Computed values

| Formula | Space group | Case | Functional | Density of states within about 0.2 eV of the Fermi energy [states/eV per atom] |
|---|---|---|---|---|
| Al2Mo2Ti | - | (100)-oriented film, approximately 10 Å thick, indexed in the ordered unit cell, with Pt on the outermost Al sites | HSE | 0.563 |
| Au5Ta | P4/mmm, tetragonal | - | r²SCAN+SOC | 0.452 |
| Pt5V4Ti | P4/mmm, tetragonal | (110) surface, 7.6-Å-thick slab | MS1 | 1.124 |
| Pd2Y7S2 | Imm2, orthorhombic | (010) surface, 14.9-Å-thick slab | HSE | 0.840 |